Ni6CoPt (P-6m2, hexagonal) / HSE06 hybrid DFT (remark: doubtful: the cell isn't fully relaxed) / magnetic moment per atom 1.03 μB/atom
Cu8Al, thin (100)-oriented layer, approximately 8 Å thick, {110} in cubic notation, with cobalt replacing the outermost copper / HSE06 hybrid DFT / magnetic moment per atom 0.65 μB/atom
YNi2SiP(100) slab (I4mm, tetragonal), film thickness 5.8 Å / DFT (PBEsol) / density of states N(E) averaged over approximately E_F ± 0.2 eV 0.586 states/eV per atom
ZnBi2O4(010) slab (C2/m, monoclinic), film thickness 8.5 Å / BEEF-vdW (remark: doubtful: it includes the strain energy of another functional's geometry) / surface formation energy 0.59 J/m2
Zn5CdS2SeTe3 (Cm, monoclinic) / DFT (PBEsol) / directionally averaged hole effective mass (harmonic mean) 0.206 m_0 / mixing enthalpy with respect to Cm Cd6S2SeTe3 and Cm Zn6S2SeTe3 -5.409 meV atom⁻¹
PdCu4Sb (F-43m, cubic), neutral N interstitial (N_{i}), 24-atom simulation cell / DFT (PBEsol) / density of states N(E) averaged over approximately E_F ± 0.4 eV 0.326 states/eV per atom
AlCu (P21/m), (010) surface, 10.0 Å film / MS-PBEl (remark: doubtful: it includes the strain energy of another functional's geometry) / surface formation energy 1.44 J/m2
Ba2Ag (P31m, trigonal), substitutional Cd impurity at the Ag site (Cd_{Ag}) (site 1 of 2), 1-in-9 replacement / r2SCAN meta-GGA / density of states N(E) averaged over approximately E_F ± 0.4 eV 1.152 states/eV per atom
Sb2Se2Te (R3m), Br substituting for Te, 1 in 7 / MS1 (remark: doubtful: it includes the strain energy of another functional's geometry) / substitution energy E_sub 0.07 eV
MgZnCdHgTe4 (I-4) / HSE06 hybrid DFT / electron band mass 0.11 m_0
In2TiO3 (Pnma), (100) surface, 6.0 Å film / r2SCAN meta-GGA / average nearest-neighbor distance 1.992 angstrom / slab thickness d between the centres of the outermost atoms 7.285 angstrom / minimum interatomic distance 1.808 angstrom
IrNiO4 (P2/c, monoclinic) / r2SCAN meta-GGA (remark: doubtful) / length of lattice vector a 4.371 angstrom / lattice constant b 5.485 angstrom / c-axis lattice parameter 4.980 angstrom / density ρ 8.762 g/cc / average nearest-neighbor distance 1.917 angstrom / angle β between the conventional lattice vectors a and c 91.20 degrees
Li2SiF6 (P321) / HSE06 hybrid DFT / formation enthalpy -3.28 eV per atom; vs measured: formation enthalpy = -704.4 kcal/mol, or -3.394 eV/atom (298 K)
YScSb(100) slab (P4/nmm, tetragonal), film thickness 6.4 Å / HSE06 hybrid DFT / density of states N(E) averaged over approximately E_F ± 0.2 eV 0.922 states/eV per atom
BiSeO3Cl (P212121), Sb substituting for Se, 1 in 4 / HSE06 hybrid DFT / substitution energy E_sub 0.26 eV
Sc4Pt3Ga(11-20) slab (R-3m, rhombohedral), film thickness 11.6 Å / HSE06 hybrid DFT / E_vac − E_F 3.78 eV